First-principles data

A (100) slab of Ga3LaNi [I-4m2, #119] (thickness t = 8.4 Å) was studied in HSE, where its work function φ equals 3.74 eV. A (10-10) slab of Au4CuGa2Sr [R-3m, #166] (thickness t = 3.8 Å) was studied in HSE (remark: doubtful), where its work function φ equals 4.15 eV. Within GAM, a (110) slab of PtSc (thickness ~14 Å, Ir replacing the outermost Pt atoms) is found to have a work function φ of 3.71 eV. The (101) surface of Sc3Ir2Zn [P4/mmm] (9.1 Å film) was studied in HSE12, where its work function φ equals 3.42 eV.